{"compound": "one added water molecule (whole or as two hydroxyls) in amorphous InGaZnO4 of low density (4.75 g/cm³)", "system": "at a site beside a void where it rests at charge 0 as two hydroxyls, with O bonded to Ga at 1.84 Å, In at 2.45 Å, and O bonded to Zn at 1.92 Å, In at 2.25 Å", "method": "DFT-HSE06", "remark": "a learned potential made the glass; not checked against measurements, and a related check on crystals missed; one site in one model", "energy as two hydroxyls less that as the whole molecule [eV]": -0.36}
{"compound": "Rh", "space_group": "Fm-3m", "system": "free-standing 0.22 nm thick (111) film, 1 atomic layer", "method": "DFT-r2SCAN", "remark": "magnetic here, unlike the bulk, perhaps spuriously", "largest atomic magnetic moment [μB]": 1.31, "net sum of the atomic magnetic moments (per 1-atom cell) [μB]": 1.31}
{"compound": "a 4-atom Ir cluster on Cu(100)", "system": "lowest form found, unreacted with the surface", "method": "DFT-PBEsol", "remark": "the same calculation in r2SCAN+rVV10 missed its lab check; a larger cell may hold a lower, longer shape; rests on an intact structure that is metastable against reacting with the surface", "energy to detach one atom as an isolated adatom [eV]": 1.47}
{"compound": "1L-MoSe2 on 1L-WSe2 (R-type, AbA BcB)", "system": "sites lettered from the bottom, anions in capitals, strained to a common lattice", "method": "optB86b-vdW", "remark": "not checked against measurements", "electrostatic potential step (vacuum above minus below) [mV]": -91.2, "interlayer shear mode of rigid layers [cm-1]": 16.3, "interlayer breathing mode of rigid layers [cm-1]": 27.3}
{"compound": "atomic O adsorbed on α-cristobalite SiO2(101) with 4.9 NH2 per nm²", "system": "coverage 0.61 per nm², reacted: NOH2 (with NH2 from the surface, on Si)", "method": "RPBE-D3//r2SCAN+rVV10", "remark": "not checked against measurements; the surface is metastable, as it has a lower form; other products may be lower", "reactive adsorption energy from the gas (negative if exothermic) [eV]": -3.11}
{"compound": "bilayer PtS2 (antiparallel, AbC AcB stacking)", "system": "at +4% biaxial strain, sites lettered from the bottom, anions in capitals", "method": "optB86b-vdW", "remark": "not checked against measurements; sensitive to the choice of valence shells", "interlayer spacing between the facing atomic planes [Å]": 2.699}
{"compound": "HF-covered MgO(100) (0.7 HF/nm², initially bare)", "system": "1.41 nm² cell", "method": "rev-vdW-DF2//r2SCAN+rVV10", "shift of the vacuum level from the unmodified surface (against the potential deep in the slab) [eV]": 0.50}
{"compound": "clean α-Al2O3(0001) slab", "system": "surface Al atom (bonded to 3 O, and to N of the adsorbate; 0.4 Å above the adsorbate-free surface's top heavy atom) beside intact adsorbed SiH2(NEt2)2, coverage 0.73 per nm²", "method": "r2SCAN on r2SCAN+rVV10 geometries", "remark": "partly dissociated, with a bond stretched by over 18%", "Bader charge of Al (ground state) [e]": 2.46, "Bader charge of Al (with the core hole, counting its charge) [e]": 2.91}
{"compound": "Si2Ti", "space_group": "Fddd", "system": "0.2 at.% excess Si, with a the shortest axis and c the longest", "method": "RPBE + transition-state theory with r2SCAN vibrations", "remark": "the same calculation in r2SCAN missed its lab check on diffusion in compounds; leaves out a mechanism that could be faster; a lower path may exist", "Arrhenius activation energy at 300 °C of the net-transport (not tracer) diffusivity of Si (along b) [eV]": 1.70, "log10 of the net-transport (not tracer) diffusivity of Si in cm²/s at 100 °C (along b)": -25.7, "log10 of the net-transport (not tracer) diffusivity of Si in cm²/s at 300 °C (along b)": -17.7, "log10 of the net-transport (not tracer) diffusivity of Si in cm²/s at 400 °C (along b)": -15.5}
{"compound": "non-crystalline HfO2 with 6.7 surface OH per nm²", "system": "reaction O-H* + Hf(NMe2)4 → O-Hf(NMe2)3* + HNMe2 (first ligand exchange), 1.19 nm² cell", "method": "HSE06-D3(BJ)//r2SCAN+rVV10", "remark": "r2SCAN+rVV10 missed its lab check on barriers; a barrierless path may exist; a lower path may exist; one patch of a glass that a learned potential made", "activation barrier (from the adsorbed state) [eV]": 0.39, "transition-state energy (relative to the separated reactants) [eV]": -1.79, "reverse barrier (from the adsorbed products) [eV]": 1.37, "overall barrier (largest rise from any state to a later one, desorption included) [eV]": 0.92}
{"compound": "clean Si0.75Ge0.25(001)-2×1", "system": "band of the bend of SiH bonded to two Cl and Si (the lower in wavenumber of 2 such; one mode per cell) at the reacting site after the step SiH2Cl2(g) → SiHCl2* + H* (at the two atoms of one dimer (bare Si and bare Si)), 2.4 nm² cell", "method": "DFT-PBEsol", "remark": "not checked against measurements; the product may have lower forms; rough, from few k-points", "infrared intensity (per cell, summed over both in-plane directions) [km/mol]": 86}
{"compound": "the gas-phase dissociative ionization e⁻ + AlH(SMe) → AlH + SMe⁺ + 2 e⁻", "method": "PBE0-D3(BJ)//ωB97X-D3(BJ)", "remark": "not checked against measurements", "thermochemical threshold energy at 0 K [eV]": 11.63}
{"compound": "Σ15 (5-12)[11-2] symmetric tilt grain boundary in diamond-cubic Si", "method": "DFT-r2SCAN", "remark": "not checked against measurements; may depend on the cell's size", "grain boundary energy [J/m²]": 0.812, "excess volume per area [Å]": 0.20}
{"compound": "the gas-phase dissociation SnBrI3⁻ → SnBrI2⁻ + I", "method": "ωB97M-V//ωB97X-D3(BJ)", "remark": "not checked against measurements", "dissociation energy at 0 K [eV]": 1.00}
{"compound": "c-In2O3", "system": "Ag dopant on an In site, on the 24d site with 6 O neighbours at a mean 2.19 Å", "method": "G0W0@r2SCAN + r2SCAN relaxation energies", "remark": "less sure for a partly filled d or f shell; the carriers may be the host's own; a charge may not be stable; the host's gap may be too narrow; a doubtful quasiparticle; not converged with the cell's size; not checked against measurements", "transition level above valence band (+2/+1) [eV]": 0.26}
{"compound": "antipolar orthorhombic (Pbca) Hf0.5Zr0.5O2 with Gd on 3.12% of the cation sites and Ta on 3.12% of the cation sites", "system": "stress-free, one quasi-random Hf15Zr15GdTaO64 cell", "method": "r2SCAN+rVV10", "remark": "not checked against measurements", "energy relative to the polar Pca21 phase [meV per formula unit]": -17.3}
{"compound": "polar orthorhombic (Pca21) Hf0.5Zr0.5O2 with Ga on 6.25% of the cation sites and compensating vacancies on 1.56% of the O sites", "system": "stress-free, one quasi-random Hf15Zr15Ga2O63 cell", "method": "r2SCAN+rVV10", "mean Born effective charge of Ga [e]": 3.49, "mean Born effective charge of Hf [e]": 5.21, "mean Born effective charge of Zr [e]": 5.30, "mean Born effective charge of O [e]": -2.61}
{"compound": "bare Mo(110)", "system": "reaction MoCl4* → MoCl3* + Cl* (further dissociation; following MoCl5 → MoCl4* + Cl*; the grafted Mo is bonded to four Mo of the surface), 1.12 nm² cell", "method": "transition-state theory on RPBE//r2SCAN+rVV10", "remark": "not checked against measurements", "log10 of the rate constant of crossing the barrier in s⁻¹ (100 °C)": 9.6, "log10 of the rate constant of crossing the barrier in s⁻¹ (200 °C)": 10.2, "log10 of the rate constant of crossing the barrier in s⁻¹ (300 °C)": 10.6, "log10 of the rate constant of crossing the barrier in s⁻¹ (400 °C)": 10.9}
{"compound": "amorphous multicomponent oxide with In, Ga and Zn cations in a mole ratio of 5:1:6", "system": "H atom (neighbours Zn at 1.64 Å (which has 4 O), In at 1.93 Å (5 O); nearest O at 2.60 and 2.65 Å) at an O vacancy holding one H (charge +1; as H on metal; the missing O was bonded to 1 In and 3 Zn; nearest metals Zn at 1.8 Å, In at 2.1 Å, Zn at 2.4 Å, Zn at 2.4 Å and In at 3.6 Å)", "method": "DFT-r2SCAN", "remark": "such values missed their lab check, which had only other elements; a learned potential made the glass", "quadrupole coupling C_Q of ²H [MHz]": 0.053, "field-gradient asymmetry η": 0.53}
{"compound": "gaseous ZrCl", "system": "name: zirconium monochloride", "method": "binary-encounter-Bethe (BEB) theory on Hartree-Fock orbitals with an ωB97M-V threshold", "remark": "not checked against measurements; Hartree-Fock's electronic state may differ from DFT's; a ground state's spin is unsure", "peak total electron-impact ionization cross section [Å²]": 9.43, "electron energy at the peak of the ionization cross section [eV]": 56}
{"compound": "pseudomorphic nickel on molybdenum (110)", "method": "r2SCAN+rVV10", "lower principal misfit strain (positive if stretched) (against its own fcc (111)) [%]": 4.7, "higher principal misfit strain (positive if stretched) (against its own fcc (111)) [%]": 28.3, "biaxial misfit strain (positive if stretched) (against bcc (110) at the same volume per atom) [%]": 14.3}
{"compound": "near-interface N dangling bond back-bonded to three Al atoms in Al2O3/Al0.25Ga0.75N(0001)", "system": "1.1 Å into the Al0.25Ga0.75N from interface 2, the N face, (000-1), of Al0.25Ga0.75N against Al2O3, total charge 0, reaction: N• + H2 → N-H + H", "method": "RPBE", "remark": "one path at one site in one model; the H2 is bound to the site; the released atom ends up bonded, not free; a doubtful saddle; no saddle lies above both ends; not checked against measurements", "energy of the transition state relative to the neutral dangling bond alone and H2 in the gas [eV]": 0.86}
{"compound": "Hf5Rh2In4", "space_group": "Pbam", "system": "r2SCAN structure, axes c < a < b", "method": "r2SCAN + spin-orbit coupling + Boltzmann transport with a constant relaxation time", "remark": "the same calculation in r2SCAN missed its lab check on Hall coefficients for a constant mean free path; the mean Hall coefficient's sign depends on the scattering that is assumed; may not be converged; so anisotropic that a polycrystal's value can lie far from the mean", "ordinary weak-field Hall coefficient at 295 K (negative if electron-like) (field along a) [×10⁻¹⁰ m³/C]": -3.35, "ordinary weak-field Hall coefficient at 295 K (negative if electron-like) (field along b) [×10⁻¹⁰ m³/C]": -1.41, "ordinary weak-field Hall coefficient at 295 K (negative if electron-like) (field along c) [×10⁻¹⁰ m³/C]": 15.8, "ordinary weak-field Hall coefficient at 295 K (negative if electron-like) (averaged over directions) [×10⁻¹⁰ m³/C]": 3.70}
{"compound": "a 4-atom Fe cluster on Ru(0001)", "system": "lowest form found, unreacted with the surface", "method": "r2SCAN+rVV10", "remark": "this method missed its lab check; a larger cell may hold a lower, longer shape; the program warned about an electronic state; its magnetic state differs between methods", "binding energy per atom against isolated adatoms (positive if bound) [eV]": 0.14, "energy to detach one atom as an isolated adatom [eV]": 0.23, "energy per atom relative to the bulk metal [eV]": 0.38, "binding energy per atom against free atoms (positive if bound) [eV]": 4.51, "energy to split into adsorbed clusters of 2 and 2 atoms [eV]": 0.44}
{"compound": "amorphous multicomponent oxide with In, Ga and Zn cations in a mole ratio of 1:3:2", "system": "Zn atom (bonded to 4 O; 2.44 Å from the defect) at interstitial H (charge -1; as H on metal; nearest metals Zn at 1.7 Å, Zn at 1.7 Å, Zn at 2.4 Å, Zn at 3.1 Å and In at 3.1 Å)", "method": "HSE06 on r2SCAN geometries", "remark": "such values missed their lab check; a learned potential made the glass; usually not the lowest form at this charge", "quadrupole coupling C_Q of ⁶⁷Zn [MHz]": 16.4}
{"compound": "vacancy-compensated Lu-doped Hf0.5Zr0.5O2 in the antipolar Pbca structure, 12.5% Lu on cation sites, 3.12% V_O on O sites", "system": "stress-free, one quasi-random Hf14Zr14Lu4O62 cell", "method": "DFT (LDA)", "remark": "not checked against measurements", "energy relative to the polar Pca21 phase [meV per formula unit]": -1.7}
{"compound": "B adatom layer on the (0001) face of cobalt", "system": "0.85 nm² cell", "method": "rev-vdW-DF2", "remark": "the surface itself rearranges; lies above a mixture of thinner and denser layers in rev-vdW-DF2", "work function (16.5 per nm²) [eV]": 5.70, "mean Bader charge per adsorbate (16.5 per nm²) [e]": -0.10, "work function (18.8 per nm²) [eV]": 5.64, "mean Bader charge per adsorbate (18.8 per nm²) [e]": -0.10}
{"compound": "gaseous HfCp2(NH2)2", "system": "name: diamidobis(cyclopentadienyl)hafnium", "method": "ωB97X-D3(BJ)", "Hirshfeld charge on the Hf atom [e]": 0.55, "Hirshfeld charge on each cyclopentadienyl ligand [e]": -0.04, "Hirshfeld charge on each amido ligand [e]": -0.24}
{"compound": "AsGa", "space_group": "F-43m", "system": "1/2[1-10](111) slip, in the shuffle set, under 3% tensile strain along the plane's normal, counting the work against that constant stress", "method": "DFT-r2SCAN", "slip vector length [Å]": 4.008}
{"compound": "polar o-phase ZrO2 with Ge replacing 6.25% of the cations plane by plane, in adjacent cation planes normal to its b axis", "system": "stress-free, Zr30Ge2O64 cell", "method": "DFT-PBEsol", "remark": "not checked against measurements", "Hill bulk modulus [GPa]": 197, "Hill shear modulus [GPa]": 88}
{"compound": "Ir(111) slab with a p(2×2) array of O adatoms in threefold fcc positions (¼ monolayer)", "system": "Al atom (bonded to 2 C and Cl, and to O of the surface) of intact adsorbed AlMe2Cl, coverage 0.98 per nm²", "method": "PBEsol ΔSCF on r2SCAN+rVV10 geometries", "remark": "not checked against measurements; at best metastable, as a reacted form is lower", "core-level Al 2p3/2 binding-energy shift (relative to Al bonded to 2 C and Cl in gaseous AlMe2Cl, after adding the adsorbate-free surface's work function) [eV]": -2.11}
{"compound": "the reaction CCN* → CN* + C* on Al-terminated Al3Ta(110)", "method": "rev-vdW-DF2", "remark": "the saddle has no imaginary mode on a rigid slab; the barrier may be too low, as DFT didn't follow the whole path", "C-C distance in the transition state (breaking bond) [Å]": 2.38, "zero-point correction to the forward barrier [eV]": -0.06}